DFT results

[DFT-r2SCAN] LaCuZn3 (space group Cmcm): density of states at the Fermi level = 0.66 per eV per atom
[DFT-r2SCAN] La4AgIn3 (space group P4/mmm): density of states at the Fermi level = 0.71 per eV per atom
[DFT-r2SCAN] RhPdCu6 (space group P4/mmm): density of states at the Fermi level = 0.61 per eV per atom
[DFT-r2SCAN] Ti6MoCo (space group I4/mmm): density of states at the Fermi level = 1.02 per eV per atom
[DFT-r2SCAN] VFe2Ni (space group R-3m): density of states at the Fermi level = 0.59 per eV per atom
[DFT-r2SCAN] YNiGaAl3 (space group Cmcm): density of states at the Fermi level = 0.33 per eV per atom
[DFT-r2SCAN] Sr3Ag11 (space group Immm): density of states at the Fermi level = 0.30 per eV per atom
[DFT-r2SCAN] La4Ni13C4 (space group Cmmm): density of states at the Fermi level = 0.48 per eV per atom
[DFT-r2SCAN] Ta6Mo (space group R-3m): density of states at the Fermi level = 1.10 per eV per atom
[DFT-r2SCAN] Sr7Au5 (space group C2/m): density of states at the Fermi level = 0.51 per eV per atom
[DFT-r2SCAN] Gd3Mg3PtGe2 (space group P-62m): density of states at the Fermi level = 0.42 per eV per atom
[DFT-r2SCAN] Fe6B2P (space group Immm): density of states at the Fermi level = 0.53 per eV per atom